First-principles data

[rigid-ion Morse (force field)] hexagonal germanium(IV) oxide: energy relative to the Pbcn phase = -10.08 meV/atom